Calculated properties

[PET-MAD-S 1.6 (machine-learned potential)] GaAl3SbAs3 (No. 6): longitudinal wave velocity of the polycrystalline aggregate = 5.139 km/s, S-wave velocity of the polycrystalline material = 2.925 km/s, elastic-constant Debye temperature TD = 333.3 K
[DFT-PBEsol] In4P3As (No. 8): longitudinal wave velocity of the polycrystalline aggregate = 4.588 km/s, S-wave velocity of the polycrystalline material = 2.471 km/s, elastic-constant Debye temperature TD = 277.4 K